DFT results

Crystal; Case; Method; Remark; Result
a-InGaZnO4 containing one V_O (cooling rate = 270 K/ps); model 8 (168 atoms/cell), Fermi level at E_C, reservoir ½O2; HISS; "a learned potential made the glass; not checked against measurements; corrected for the glass's own relaxation"; formation plus migration energy for long-range diffusion, from the lowest-energy site, charge state +2 4.51 eV
hydrogen interstitial (H_i) in a-In-Ga-Zn-O with In:Ga:Zn = 1:3:2; model 5 (168 atoms/cell), Fermi level at E_C, reservoir ½H2; HSE06; "a learned potential made the glass; the activation energy is too high, to judge by measurements"; formation plus migration energy for long-range diffusion, from the lowest-energy site, charge state +1 0.66 eV